Cs2KI3 (P-3m1), (11-20) surface, 10.5 Å film; hybrid DFT (HSE06); surface formation energy: 0.14 J/m²